Compound	Space group	Case	Functional	Remark	Substitution energy [eV]
In5GaP6	P1	sulfur replacing phosphorus (site 2 of 3), 1 of 18 replaced	DFT-PBEsol	doubtful	0.12